Simulation summary

TlO3Cl (R3m) | TM | volume 16.2 Å³/atom
RuAlO$_4$ (P2$_1$/c, #14) | PBEsol | volume 9.7 Å³/atom
AgNaSn2I6 (R3) | PBEsol | volume 37.1 Å³/atom
Hf$_2$GaC (P6$_3$/mmc, #194) | PBEsol | elastic constant C33 263.8 GPa | elastic constant C44 104.2 GPa | Poisson's ratio (Hill average) 0.208 | longitudinal speed of sound in a polycrystal 5.069 km/s | transverse speed of sound in a polycrystal 3.078 km/s | elastic Debye temperature 402.6 K
Ca$_2$Sb (P4/nmm, #129) | HSE06 | density of states within about 0.2 eV of the Fermi level 0.812 states/eV per atom
In3GaP3As (Pmm2) | PBEsol | formation energy -0.23 eV/atom
La$_6$As$_2$SbP$_3$ (C2/m, #12) | MACE-MPA-0 (machine-learned potential) | volume 29.5 Å³/atom
RbYIn$_2$I$_6$ (R3, #146) | HISS+SOC | computed band gap 3.35 eV